Simulation summary

r2SCAN+rVV10 gives BaSrSb2 (Cm, #8) an interband imaginary permittivity ε″ at 3 eV of 11 and an interband imaginary permittivity ε″ at 5 eV of 7.7.

DFT (r2SCAN) predicts that BaCdGe (P6_3/mmc, #194) has an interband imaginary permittivity ε″ at 3 eV of 13 and an interband imaginary permittivity ε″ at 5 eV of 6.6.